DFT results

- VMoNi12In2 (I4/mmm, no. 139): PET-OMat-S (machine-learned potential) G_Hill 79.75 GPa, Hill Young's modulus E_H 208.5 GPa, elastic tensor component C11 310.9 GPa, elastic tensor component C12 91.20 GPa, elastic tensor component C13 142.3 GPa, elastic tensor component C33 249.9 GPa